Simulation summary

formula & symmetry & case & theory & result \\
\hline
Mg₇Se₃Te₄ & R3m, no. 160 & - & DFT-PBEsol & volume 30.1 Å³/atom \\
stannite BeCu₂S₄Sn & - & - & DFT-HSE06 & calculated smallest direct gap 1.342 eV \\
Nb₃Ta₄Ti & P4/mmm, no. 123 & - & DFT-PBEsol & density of states within about 0.2 eV of the Fermi level 1.588 states/eV per atom; shear modulus (Hill average) 46.96 GPa; Young's modulus (Hill average) 129.8 GPa; elastic constant C11 252.5 GPa; elastic constant C12 149.8 GPa; elastic constant C13 151.0 GPa \\
C₃HfNbTi & I4mm, no. 107 & - & DFT-r2SCAN & formation energy -0.95 eV/atom \\
LaRhTe & F-43m & - & DFT-HSE06 & calculated band gap 1.27 eV \\
Ni3Sn & I4/mmm & -2% biaxial strain in the (110) plane & WC & density of states within about 0.2 eV of the Fermi level 0.640 states/eV per atom; mean Fermi velocity 4.083 10⁵ m/s \\
CdN₂Si & R3̄m, no. 166 & - & DFT-r2SCAN & density of states within about 0.2 eV of the Fermi level 0.164 states/eV per atom; mean Fermi velocity 2.222 10⁵ m/s \\
Hf₂Mg₃O₉Zr & Cmmm, no. 65 & - & DFT-r2SCAN & volume 13.7 Å³/atom \\